According to PBE0-D3(BJ)/SMD//B3LYP-D4, the aqueous-phase reaction between HF and SiH(SiH3)3 forming SiHF(SiH3)2 and SiH4 (undissociated solutes at 1 mol L⁻¹ in pure water, no explicit solvent molecules) (remark: checked against only a few measurements; the continuum hydrates HF too weakly) has a G(products) − G(reactants) at 25 °C of -68.5 kJ/mol.
According to r2SCAN-D4/SMD//B3LYP-D4, the aqueous-phase reaction between NH3 and Si2H6 forming SiH3(NH2) and SiH4 (undissociated solutes at 1 mol L⁻¹ in pure water, no explicit solvent molecules) (remark: checked against only a few measurements) has a G(products) − G(reactants) at 25 °C of -34.0 kJ/mol.
At the PBE0-D3(BJ)/SMD//B3LYP-D4 level, the formation of Si(OH)2(NH2)2 and SiH3(NHSiH3) from Si(OH)(NH2)2(N(SiH3)2) and H2O in aqueous solution (undissociated solutes at 1 mol L⁻¹ in pure water, no explicit solvent molecules) (remark: checked against only a few measurements) shows a G(products) − G(reactants) at 25 °C of -36.3 kJ/mol.
According to r2SCAN-D4/SMD//B3LYP-D4, the aqueous reaction H2O + SiH(GeH3)2(SiH3) → SiH(OH)(GeH3)(SiH3) + GeH4 (undissociated molecules at 1 mol/L in pure water, no explicit solvent) (remark: checked against only a few measurements) has a G(products) − G(reactants) at 25 °C of -43.2 kJ/mol.